Calculated properties

At the r²SCAN level, vacancy-mediated migration of gold in cubic ScAl (space group Pm-3m) (substituting for Al, as a complex with a vacant Al site) shows a Bader charge on Au at the saddle point of -2.14 e, a μ(Au) at the transition state of 0 μB, a V_rel (saddle point) of 10.0 Å³, a closest Au-Sc contact in the saddle-point configuration of 2.84 Å and a closest Au-Al contact in the saddle-point configuration of 3.09 Å.